molybdenum zirconium titanium oxide (MoZrTi2O8) (#89) | r2SCAN meta-GGA | lattice constant a 5.006 Å | lattice constant c 4.881 Å | density 5.580 g/cm³ | mean distance to the nearest neighbour 1.936 Å | shortest distance from O to its first shell of neighbours 1.890 Å | longest distance from O to its first shell of neighbours 1.890 Å
CClF3 (Cmc21), at 3 GPa | MS0 | theoretical smallest direct gap 7.551 eV
PtLi8 intermetallic (#139) | PET-OMAD-S (machine-learned potential) | shear modulus (Hill average) 11.75 GPa | Young's modulus (Hill average) 29.75 GPa | elastic constant C11 40.89 GPa | elastic constant C12 10.88 GPa | elastic constant C13 11.68 GPa | elastic constant C33 40.15 GPa
C3S2Ti6 (#12), (100) in-plane biaxial strain of -1% | r2SCAN meta-GGA | volume 13 Å³ per atom